Calculated properties

Crystal & Case & Method & Remark & Result \\
\hline
N₂H₄* dissociation to NH₂NH* and H* on the Ru(0001) surface with 1.3 preadsorbed EtCp ligands per nm² & 1.59 nm² cell & optB88-vdW//rev-vdW-DF2 & the same calculation in rev-vdW-DF2 missed its lab check on clean surfaces' barriers & forward barrier Ea,fwd, referenced to the adsorbed reactant 0.90 eV; Ea,rev (from separately adsorbed products) 1.58 eV \\
the reaction Mo(C6H6)2* → Mo(C6H6)* + C6H6* on Mo(110) precovered with 11.4 H per nm² & 1.75 nm² cell & r²SCAN+rVV10//rev-vdW-DF2 & the same calculation in rev-vdW-DF2 missed its lab check on clean surfaces' barriers; DFT didn't follow the whole path & forward barrier Ea,fwd, referenced to the adsorbed reactant 1.14 eV \\